First-principles data

r2SCAN predicts that Rh on Si's site in IrSi [Pnma] has a QTAIM atomic charge q(Rh) of -0.14 e, a local magnetic moment on Rh of 0 μ_B, a relaxation volume ΔV_rel of 3.2 Å3, a nearest Rh–Si separation of 2.53 Å and a nearest Rh–Ir separation of 2.59 Å.

r2SCAN gives the Rh_i defect in tetragonal N3Ta4 [I4/mmm, No. 139] (defect rock salt, vacancies ordered) a QTAIM atomic charge q(Rh) of -1.43 e, a local magnetic moment on Rh of 0 μ_B, a relaxation volume ΔV_rel of 16.1 Å3 and a nearest Rh–Ta separation of 2.33 Å.

r2SCAN predicts that an interstitial Rh atom in amorphous hydrogenated silicon carbonitride, a-SiCN:H, containing 21 at.% H (defect charge +1, ensemble average over cells) (remark: the glass is a bond-switching model; the guest binds to a flaw of the glass in some cells) has a Bader charge of Rh in the initial-state minimum before the hop of -0.10 e, a N↑ − N↓ in the initial state of migration of 1 μ_B, a d_min(Rh–X), X = any atom, migration initial state of 1.79 Å and an E_strain of the glass (initial state of migration) of 3.00 eV.

r2SCAN gives an extra Rh atom in amorphous TeO2 (charge +2, mean over cells' lowest sites) (remark: a learned potential made the glass) an electrons lost by Rh according to Bader charge analysis of 1.06 e and a total magnetisation of 1 μ_B.

r2SCAN predicts that interstitial Rh in amorphous Hf2Si2O5N2 (for q = +2, averaged over cells with only the lowest-energy site of each counted) (remark: a learned potential made the glass) has an electrons lost by Rh according to Bader charge analysis of 0.89 e and a total magnetisation of 1 μ_B.

r2SCAN predicts that Rh migration by the interstitial mechanism in TaC [Fm-3m] has a QB(Rh, TS) from Bader charge analysis of -0.35 e, a μ(Rh) at the transition state of 0 μ_B, a relaxation volume at the saddle point of 24.4 Å3, a shortest Rh-C interatomic distance at the saddle point of 1.94 Å and a shortest Rh-Ta interatomic distance at the saddle point of 2.13 Å.

r2SCAN predicts that normal-density amorphous SiO2 prepared by bond switching with a single Rh interstitial (defect charge +1, ensemble average over cells) (remark: the glass is a bond-switching model) has a Bader charge of Rh in the initial-state minimum before the hop of 0.76 e, a N↑ − N↓ in the initial state of migration of 2 μ_B, a d_min(Rh–X), X = any atom, migration initial state of 2.38 Å and an E_strain of the glass (initial state of migration) of 0.38 eV.

r2SCAN gives an extra Rh atom in amorphous Y2Si2O7 (charge -1, mean over cells' lowest sites) (remark: a learned potential made the glass) an electrons lost by Rh according to Bader charge analysis of -0.55 e and a total magnetisation of 0.0 μ_B.

r2SCAN gives an additional Rh atom in organosilicate glass (SiCOH) with a 25% fraction of CH2 bridging groups (for q = +3, averaged over cells with only the lowest-energy site of each counted) (remark: the glass is a bond-switching model) an electrons lost by Rh according to Bader charge analysis of 0.40 e and a total magnetisation of 0.0 μ_B.

r2SCAN gives amorphous SiO2 with one OH group to six Si, containing one interstitial Rh atom (defect charge +1, ensemble average over cells) (remark: the glass is a bond-switching model) a Bader charge of Rh in the initial-state minimum before the hop of 0.75 e, a N↑ − N↓ in the initial state of migration of 2 μ_B, a d_min(Rh–X), X = any atom, migration initial state of 2.28 Å and an E_strain of the glass (initial state of migration) of 0.43 eV.

r2SCAN predicts that an added rhodium atom in amorphous silicon oxycarbide with 9% C and no H (for q = +1, averaged over cells with only the lowest-energy site of each counted) (remark: the glass is a bond-switching model) has an electrons lost by Rh according to Bader charge analysis of 0.13 e and a total magnetisation of 0.7 μ_B.